Calculations on Ta_3 on clean β-Si$_3$N$_4$(0001) with r2SCAN+rVV10 (remark: the surface is metastable, as it has a lower form; this method missed its lab check; reactions weren't searched for, so a lower one may exist) yield an energy of a surface-bond-breaking form relative to the ground-state intact form of -0.28 eV.

With r2SCAN+rVV10, we obtain for an adsorbed molybdenum cluster of 5 atoms on clean monoclinic ZrO$_2$(-111) (remark: this method missed its lab check; reactions weren't searched for, so a lower one may exist) an energy of a surface-bond-breaking form relative to the ground-state intact form of 0.04 eV.

Calculations on a supported Fe_3 cluster on bare GaAs(110) with r2SCAN+rVV10 (remark: this method missed its lab check; reactions weren't searched for, so a lower one may exist) yield an energy of a surface-bond-breaking form relative to the ground-state intact form of -0.88 eV.